First-principles data

OFR2 run on orthorhombic ordered In0.25Al0.5Ga0.25As0.5P0.5 (Pmm2) finished: mixing enthalpy with respect to Pmm2 InGa3As2P2 and Pmm2 InAl3As2P2 = -0.037 meV/atom
PET-OMat-S (machine-learned potential) run on monoclinic ordered In0.25Al0.25Ga0.5As0.5P0.5 (Pm) finished: mixing enthalpy with respect to Pmm2 InGa3As2P2 and Pmm2 InAl3As2P2 = 0.055 meV/atom